DFT results

| compound | system | method | result |
|---|---|---|---|
| gaseous CuCp | - | PBE0-D3(BJ) | Cu-L bond length (L bound through C) 2.158 Å; IAO partial charge of the central Cu atom 0.89 e; Bader partial charge on the Cu centre 0.54 e |
| gaseous CuEt | name: ethylcopper | ωB97X-D3(BJ) | center-to-ligand Cu-C separation 1.916 Å |
| gaseous CuEt⁺ | doublet, cation of: ethylcopper | ωB97X-D3(BJ) | center-to-ligand Cu-C separation 2.020 Å |
| gaseous Cu(CO)3⁺ | singlet, cation of: tricarbonylcopper | ωB97X-D3(BJ) | center-to-ligand Cu-C separation 1.976 Å; angle C-Cu-C 120 ° |
| gaseous CuMe⁺ | doublet, cation of: methylcopper | ωB97X-D3(BJ) | copper–carbon distance 1.998 Å |